DFT results

Within SevenNet-l3i5 (machine-learned potential), ZnCdO$_{4}$ in P2$_{1}$/c, no. 14 is found to have a bulk modulus of 117 GPa.

BaInO3 in Pm-3m was studied in MACE-MPA-0 (machine-learned potential), where its shear modulus (Hill average) equals 43.28 GPa, its Young's modulus (Hill average) equals 114.1 GPa, its elastic constant C11 equals 197.6 GPa, its elastic constant C12 equals 57.72 GPa, its elastic constant C44 equals 31.07 GPa and its Poisson's ratio (Hill average) equals 0.318.

Within r2SCAN, 4H-ZnS in P6$_{3}$mc, no. 186 (under uniaxial strain of -1% in the [1-100] direction) is found to have an energy relative to the unstrained cell of 0.541 meV/atom and a uniaxial stress, positive in tension of -0.913 GPa.

Within PBEsol, LaTlS$_{2}$ in R-3m, no. 166 is found to have a calculated band gap of 1.8 eV.

Within WC, B19 VPt (under 5 GPa) is found to have a density of states within about 0.2 eV of the Fermi level of 0.963 states/eV per atom and a mean Fermi velocity of 3.200 10⁵ m/s.

Within HSE06, MgMnCoPt in P4$_{2}$/mmc, no. 131 (remark: doubtful: it includes the strain energy of another functional's geometry) is found to have an energy relative to the F-43m order of 23.93 meV/atom.

Within HSE06@PBE, an isolated sheet of Hf$_{3}$S$_{4}$Se$_{2}$ is found to have a calculated smallest direct gap of 1.732 eV.

Mo$_{2}$RhNi in P4/mmm, no. 123 was studied in r2SCAN, where its density of states within about 0.2 eV of the Fermi level equals 0.846 states/eV per atom, its mean Fermi velocity equals 4.046 10⁵ m/s, its shear modulus (Hill average) equals 128.8 GPa, its Young's modulus (Hill average) equals 333.5 GPa, its elastic constant C11 equals 516.4 GPa and its elastic constant C12 equals 104.2 GPa.

TiWS$_{2}$Se$_{2}$ in P-3m1, no. 164 was studied in rVV10, where its lowest optical phonon at the zone centre (negative if imaginary) equals 14.18 cm⁻¹.

Within SOGGA, MgAg$_{2}$SnS$_{4}$ in P-42m, no. 111 is found to have a hole mass (harmonic mean over directions) of 0.287 m_e.

Within LDA, RbZnSeH in R-3m, no. 166 is found to have a hole mass (harmonic mean over directions) of 0.503 m_e.

Within r2SCAN, Si$_{5}$Ge$_{3}$Sn$_{2}$ in Cm, no. 8 (under uniaxial strain of -0.75% in the [001] direction) is found to have a volume of 23 Å³/atom.